Simulation summary

Q: What does r2SCAN+rVV10 on rev-vdW-DF2 geometries give for an ordered monolayer of the alcohol C8H18O (R-OH → RO* + ½ H2, R = octyl) on bare (111)-oriented copper surface (remark: not checked against measurements; a small difference, which magnifies errors)?
A: The incremental reaction energy per added molecule (3.64 → 4.55 nm⁻², negative if exothermic) is -0.7 eV and the incremental reaction energy per added molecule (4.55 → 5.21 nm⁻², negative if exothermic) is -0.6 eV.

Q: What does optB88-vdW//r2SCAN+rVV10 give for an inhibitor layer of HCOOH (bound by HCOOH → CHO2* + ½ H2) on Ru (0001), bare (1.57 nm² cell) (remark: r2SCAN+rVV10 missed its lab check on layers' densities and losses)?
A: The differential reaction energy per molecule between coverages of 0 and 0.6 nm⁻² is -1.38 eV, the differential reaction energy per molecule between coverages of 0.6 and 1.3 nm⁻² is -1.44 eV, the differential reaction energy per molecule between coverages of 1.3 and 2.5 nm⁻² is -1.51 eV, the differential reaction energy per molecule between coverages of 2.5 and 3.2 nm⁻² is -1.46 eV, the differential reaction energy per molecule between coverages of 3.2 and 4.4 nm⁻² is -1.48 eV and the differential reaction energy per molecule between coverages of 4.4 and 5.1 nm⁻² is -1.56 eV.

Task: estimate the BEEF-vdW on rev-vdW-DF2 geometries result for an ordered monolayer of the phosphonic acid C12H24F3O3P (R-PO(OH)2 → RPO3H* + ½ H2, R = 12,12,12-trifluorododecyl) on bare Mo(110) (remark: not checked against measurements; a small difference, which magnifies errors).
Answer: incremental reaction energy per added molecule (3.58 → 4.09 nm⁻², negative if exothermic) -1.7 eV and incremental reaction energy per added molecule (4.09 → 4.77 nm⁻², negative if exothermic) -3.6 eV

Task: estimate the optB88-vdW//r2SCAN+rVV10 result for an inhibitor layer of (diethylamino)trimethylsilane (bound by SiMe3(NEt2) → SiC7H18N* + ½ H2) on W (110), bare (1.48 nm² cell) (remark: r2SCAN+rVV10 missed its lab check on layers' densities and losses; its electronic state is in doubt).
Answer: differential reaction energy per molecule between coverages of 2 and 2.7 nm⁻² 0.06 eV